Simulation summary

| crystal | symmetry | case | theory | remark | result |
|---|---|---|---|---|---|
| an O vacancy with added 2 H near the interface of amorphous Al2O3 on amorphous InGaZnO4 | - | 1.4 Å into the amorphous Al2O3 from interface 2 | r²SCAN | one site in one model; a nearby site is lower; a lower state of another sort isn't counted; a lower structure may be missing; not checked against measurements | binding energy (positive if bound) relative to 2 free H atoms (charge +2 before and after) 5.52 eV |
| Si dangling bond with back-bonds to two Si and one O near the interface between SiO$_2$ and Si$_{0.75}$Ge$_{0.25}$(001) pseudomorphic to Si | - | 0.7 Å into the Si0.75Ge0.25 from interface 2, total charge 0, reaction: Si-H → H in one of that atom's back bonds | HSE | one path at one site in one model; this method missed its lab check | forward barrier 1.94 eV; reverse barrier 0.03 eV; reaction energy (final less initial state) 1.91 eV |
| the reaction SiH4* → SiH3* + H* on Si-terminated CoSi2(111) precovered with 16.1 Si per nm² | - | 1.12 nm² cell | harmonic transition-state theory on RPBE//rev-vdW-DF2 | - | log10 of the backward rate constant in s⁻¹ (300 °C, per site at unit coverages) -0.2; log10 of the reaction probability per collision from the gas (300 °C) -9.3 |
| gas-phase oxidative addition (OA) step [Ir(acac)(CO)$_2$] + Si$_2$H$_6$ → [Ir(SiH$_3$)$_2$(acac)(CO)$_2$] | - | acac: acetylacetonate | PW6B95-D3(BJ)//ωB97X-D3(BJ) | the same calculation in ωB97M-V missed its lab check on transition metals' reaction enthalpies | reaction enthalpy at 298 K -56.1 kJ/mol |
| Ru(0001) with one hcp-bound O atom per four top-layer Ru atoms (2×2 periodicity) | - | Si atom (in C3H9Si; bonded to 3 C, and to O of the surface) of reacted SiHMe3 (split into C3H9Si (on O) and H (on Ru)), surface coverage 0.99 nm⁻² | RPBE ΔSCF on r²SCAN+rVV10 geometries | its lab check passed, but had no case like this; other products may be lower | core-level Si 2p3/2 binding energy (from the Fermi level, calibrated to one measured line) 100.85 eV |
| alpha-cristobalite SiO$_2$ (101) surface carrying 4.9 × 10¹⁴ single silanols/cm² | - | band of the bend of OH bonded to Si (mixed with the motion of the slab's own bonds; Si-O stretch of OH bonded to Si; 2 modes per cell) at the reacting site before the step O-H* + GaMe3 → O-GaMe2* + CH4, simulation cell of 1.6 nm² | r²SCAN+rVV10 | - | share of the named motion in the band 54 % |
| α-gallium nitride | - | Pt on the Ga site, total magnetization (μB): 2 for q = +1, 3 for q = 0 | r²SCAN | such barriers missed their lab check, and real ones can be far lower | classical capture barrier from the configuration-coordinate curves (electron capture at charge +1) 0.60 eV; Marcus capture barrier (electron capture at charge +1) 0.81 eV; Marcus capture barrier (hole capture at charge 0) 0.01 eV |
| bare Cu(111) | - | C atom (bonded to 2 H, N and C) of intact adsorbed BuNH2, coverage 1.14 per nm² | r²SCAN ΔSCF on r²SCAN+rVV10 geometries | its lab check passed, but had no case like this; the hole is probably overscreened in this small cell | core-level C 1s binding energy (from the Fermi level, calibrated to one measured line) 285.98 eV |
| a-In–Ga–Zn–O with cation ratio In:Ga:Zn = 1:2:1 | - | H atom (of a hydroxyl; nearest O at 0.975 and 1.82 Å; its O has Ga at 1.93 Å (which has 5 O), In at 2.33 Å (4 O)) at interstitial H (charge -1; as a hydroxyl; nearest metals Ga at 2.5 Å, Ga at 2.6 Å, Zn at 2.6 Å, In at 2.8 Å and Ga at 2.8 Å) | HSE06 on r²SCAN geometries | such values missed their lab check, which had only other elements; a learned potential made the glass; it may ionize in a larger cell; metals trap two of the electrons, and in HSE06 such forms are almost never as stable as charge +1 | quadrupole coupling C_Q of ²H 0.256 MHz; field-gradient asymmetry η 0.04 |
| clean Ir(111) | - | Si atom (in C4H13NSi2; bonded to N and 2 C, and to Ir of the surface; one of 2 alike) of reacted SiMe3(NHSiMe3) (split into C4H13NSi2 (on Ir) and 2 × CH3 (on Ir)), surface coverage 0.98 nm⁻² | r²SCAN on r²SCAN+rVV10 geometries | other products may be lower | Bader charge of Si (ground state) 2.62 e; Bader charge of Si (with the core hole, counting its charge) 1.68 e; adsorbate's gain of Bader electrons with the core hole (which overstates the charge transfer) 1.24 |
| an isolated pair of neutral Co and Au atoms | - | lowest electronic state found, head-on collision, by centre-of-mass energy | scalar-relativistic PBE0 | not checked against measurements | distance of closest approach (at 1000 eV) 0.654 Å; distance of closest approach (at 3000 eV) 0.4782 Å |
| TiSi2 | Fddd | free-standing 0.87 nm thick (111) film, with a the shortest axis and c the longest, 14 atomic layers, both faces Si-terminated and cut 0.28 Å above the next Si layer, 300 K, current along [1-10] | r²SCAN | not checked against measurements; partly reconstructed from the ideal cut | ballistic conductance per width 5.06 G₀/nm; ballistic conductance per cross-sectional area 0.451 ×10¹⁵ S/m²; ratio to the bulk's ballistic conductance per area 0.726; ratio to the bulk's conductivity (at the same constant relaxation time) 0.379 |
| O-site Cl dopant in a-In$_2$O$_3$ | - | O site originally coordinated by three In at 2.04, 2.05 and 2.10 Å, Fermi level at the CBM, relative to ½Cl$_2$ and ½O$_2$ | r²SCAN | a learned potential made the glass; not checked against measurements; one site in one model; may include the glass's own relaxation; includes a lasting rearrangement of the glass | formation energy (charge +1) 0.99 eV |
| SiHF(a) → SiF(a) + H(a) on the Rh(211) facet | - | - | rev-vdW-DF2 | this method missed its lab check | activation barrier from the adsorbed reactant 0.13 eV |
| a-In–Ga–Zn–O with cation ratio In:Ga:Zn = 3:1:1 | - | In atom (bonded to 6 O; 2.99 Å from the defect) at interstitial H (charge -1; as H on metal; nearest metals Zn at 1.7 Å, In at 1.9 Å, In at 3.0 Å, In at 3.3 Å and Ga at 3.4 Å) | r²SCAN | such values missed their lab check, which had only other elements; a learned potential made the glass; usually not the lowest form at this charge | quadrupole coupling C_Q of ¹¹⁵In -166 MHz; field-gradient asymmetry η 0.55 |
| thermal ALD of CoAl on Al/Co-terminated CoAl(110) from Co(acac)3, then Al(CH3CH(CH2)CH3)3 | - | doses: 10 Pa for 2 s then 100 Pa for 10 s, with 5 s purges, acac: acetylacetonate | a mean-field microkinetic model on rev-vdW-DF2 (worse than guessing on published processes) | this model missed its lab check; the model has no sink for the precursor's carbon, so any that stays limits growth; no growth of CoAl, with solid C favoured; that may be false, as this functional puts deposition too far uphill | net Al growth per cycle (100 °C) 0.00 atoms/nm²; net Co growth per cycle (100 °C) 0.00 atoms/nm² |
| hexagonal boron nitride | - | vacancy–H complex ($\mathrm{Vac_{B}}$–$\mathrm{H_{i}}$), at the measured lattice, charge -1, spin 1/2, about C2v symmetry, nucleus: B with 3 N at 1.44 to 1.45 Å, 3.78 Å from the atom with the most spin, mean of 2 alike | PBEsol on HSE06 geometries | - | isotropic ¹¹B hyperfine coupling a 5.67 MHz; axial ¹¹B hyperfine coupling b (A∥ = a + 2b) 0.83 MHz; quadrupole coupling eQVzz/h of ¹¹B 3.41 MHz; net spin on the atom (in its Voronoi cell) 0.004 electrons |
| isolated neutral Si–In diatomic system | - | lowest state found, E(AB) − E(A) − E(B) | scalar-relativistic MP2 | not checked against measurements | interaction energy (1.2 Å apart) 45.26 eV; interaction energy (1.3 Å apart) 29.97 eV; interaction energy (1.4 Å apart) 19.87 eV; interaction energy (1.5 Å apart) 13.12 eV; interaction energy (1.6 Å apart) 8.144 eV; interaction energy (1.8 Å apart) 2.492 eV |
| 4H-silicon carbide | P6$_3$mc | N–vacancy complex ($\mathrm{N_{C}}$–$\mathrm{Vac_{Si}}$), 4H polytype, charge -3, Cs symmetry, atom: the defect's N, with 3 Si as neighbours | r²SCAN | - | on-site force constant (stiffest axis, with all other atoms held) 30.8 eV/Å²; on-site force constant (middle axis, with all other atoms held) 30.2 eV/Å²; on-site force constant (softest axis, with all other atoms held) 10.5 eV/Å² |
| m-zirconia | - | C at an interstitial site, charge +3, spin 1/2, about C1 symmetry, nucleus: O with 4 Zr at 2.12 to 2.27 Å, 3.02 Å from the atom with the most spin | r²SCAN on HSE06 geometries | this charge is never the stable one; in a test radical the isotropic part was over 25% off the all-electron value | isotropic ¹⁷O hyperfine coupling a -6.48 MHz; axial ¹⁷O hyperfine coupling b (A∥ = a + 2b) -3.16 MHz |
| cubic MgCu$_2$ | Fd-3m | - | GGA-PBEsol | not checked against measurements | Fermi surface area summed over both spins 37.8 Å⁻²; mean Fermi velocity 9.24 ×10⁵ m/s; density of states at the Fermi level 0.388 states/(eV atom) |
| Si(100)-(2×1), with one Cl on each dimer atom | - | F atom (bonded to Si of the surface; 2.0 Å below the adsorbate-free surface's top heavy atom) of reacted XeF2 (split into Xe (with no bond to the surface) and 2 × F (on Si)), coverage 0.85 per nm² | PBEsol ΔSCF on r²SCAN+rVV10 geometries | not checked against measurements; other products may be lower | core-level F 1s binding-energy shift (relative to F bonded to Xe in gaseous XeF2) -0.48 eV |
| free-standing (101) slab of tetragonal (P42/nmc) HfO$_2$ with 5 cation layers | - | indexed with a = 3.6 Å, b = 3.6 Å, c = 5.2 Å, 4 × (O → 2 F) per 45 Å² surface cell on each side | r²SCAN+rVV10 | the same calculation in HSE06 missed its lab check; it may have no barrier to the lower form; only metastable; the k-mesh can miss a band edge | ionisation energy (from the bulk band edge, mean of both faces) 9.79 eV |
| single H2O inserted into amorphous In-Ga-Zn oxide (2:3:1 cation ratio) as an intact molecule or an OH pair | - | at a site beside a void where it rests at charge 0 as two hydroxyls, with O bonded to Ga at 1.93 Å, In at 2.21 Å, and O bonded to Zn at 2.04 Å, In at 2.19 Å | DD-PBE0 | a learned potential made the glass; not checked against measurements, and a related check on crystals missed; one site in one model | energy as two hydroxyls less that as the whole molecule -1.00 eV |
| orthorhombic BaCd$_2$ | Imma | r2SCAN-optimized geometry with lattice parameters a < b < c | LAK | - | mean Fermi velocity 5.04 ×10⁵ m/s |
| gas-phase reaction BCl2(OH) → BCl2 + OH | - | - | ωB97M(2)//PBE0-D3(BJ) | not checked against measurements | bond dissociation enthalpy at 298 K 619.2 kJ/mol |
| LaF$_3$(0001) surface | - | reaction La* + 3 F* + 3 Al(CH3)3(g) → La vacancy + La(CH3)3(g) + 3 AlF(CH3)2(g) at a top La atom (originally bonded to 9 F), cell area 1.33 nm² | ωB97M-V//r²SCAN+rVV10 | r2SCAN+rVV10 missed its lab check on which materials etch | overall reaction energy per atom removed 8.66 eV |
| ferroelectric lithium niobate | - | Ni on the Li site, μ$_i$ = μ$_i$(pure element) for every species | HSE | a hybrid suits this metal reservoir poorly; not checked against measurements | formation energy with Fermi level at valence band top (charge -1) 7.63 eV |
| clean W(110) | - | surface W atom (bonded to 10 W, and to O and C of the adsorbate; 0.1 Å above the adsorbate-free surface's top heavy atom; one of 2 alike) beside reacted Mo(CO)6 (split into C5MoO5 (on W) and CO (on W)), surface coverage 0.88 nm⁻² | r²SCAN ΔSCF on r²SCAN+rVV10 geometries | its lab check passed, but had no case like this; other products may be lower | core-level W 4f7/2 binding energy (from the Fermi level, calibrated to one measured line) 31.58 eV; core-level W 4f7/2 binding-energy shift (relative to the substrate's own line) 0.18 eV; initial-state part of the W 4f7/2 shift (relative to the substrate's own line) 0.28 eV; final-state (screening) part of the W 4f7/2 shift (relative to the substrate's own line) -0.10 eV |
| gas-phase reaction SiH2Me2 → SiMe2 + H2 | - | - | transition-state theory on PBE0-D3(BJ) | not checked against measurements | log10 of the high-pressure rate constant in s⁻¹ (200 °C) -15.7; log10 of the high-pressure rate constant in s⁻¹ (300 °C) -10.6; log10 of the high-pressure rate constant in s⁻¹ (400 °C) -7.0 |
| electron-induced heterolytic cleavage WClBr2 → WBr2⁺ + Cl⁻ in the gas phase | - | - | ωB97M-V//ωB97X-D3(BJ) | not checked against measurements | thermochemical threshold energy at 0 K 8.79 eV |
| F⁻ binding to [CuF(H$_2$O)$_5$]⁺ in water (giving [CuF$_2$(H$_2$O)$_4$] + H$_2$O) | - | - | LC-ωPBE-D3(BJ)/SMD//B3LYP-D4 with no outer waters | the same calculation in ωB97M-V/SMD missed its lab check; the method's mean absolute error on like measurements is 8.8 log units | log10 of the binding constant at 25 °C 12.3 |